DFT results

* H-covered Si(001)-2×1, neutral Al atom on Si's site, 2.36 nm² cell: r2SCAN+rVV10 Hirshfeld charge of the Al atom (in the top atomic layer) 0.16 e, Hirshfeld charge of the Al atom (in the third atomic layer (between the dimer rows)) 0.07 e, Hirshfeld charge of the Al atom (in the third atomic layer (under a dimer row)) 0.05 e, Hirshfeld charge of the Al atom (in the fourth atomic layer (under a dimer row)) 0.05 e, Hirshfeld charge of the Al atom (in the sixth atomic layer) 0.05 e, Hirshfeld charge of the Al atom (in the top atomic layer, without that site's H) 0.20 e